Simulation summary

We ran r²SCAN on SrSc2F8 (C2/m, monoclinic) and found that its 3d orbital population per Sc atom (occupied states) is 1.0, its centre of gravity of the occupied Sc 3d states with respect to the top of the valence band is -2.68 eV, its 2p orbital population per F atom (occupied states) is 5.6 and its centre of gravity of the occupied F 2p states with respect to the top of the valence band is -1.85 eV.

When HoMgSn (I4/mmm, tetragonal) is calculated with r²SCAN, the bare plasma frequency ω_pl is 3.06 eV, the RMS Fermi velocity is 5.27 ×10⁵ m/s, the ρλ is 28.9 ×10⁻¹⁶ Ω m², the minimum unscreened plasma frequency is 2.12 eV, the ħω_p (max) is 3.44 eV and the ρλ along the most favorable axis is 23.3 ×10⁻¹⁶ Ω m².

We ran r²SCAN on Pu2RuPb (P4/mmm, tetragonal) and found that its 6s orbital population per Pb atom (occupied states) is 1.4, its occupied Pb 6s band centre relative to E_F is -8.51 eV, its 6p orbital population per Pb atom (occupied states) is 2.3 and its occupied Pb 6p band centre relative to E_F is -2.13 eV.

We ran r²SCAN+U on Mg3MnO4 (Cmmm, orthorhombic) and found that its Pugh ratio (K/G) is 1.47, its longitudinal wave speed c_L is 8.77 km/s, its transverse sound velocity is 5.24 km/s, its average sound velocity is 5.80 km/s, its characteristic Debye temperature Θ is 808 K and its minimum lattice thermal conductivity is 2.3 W/m·K.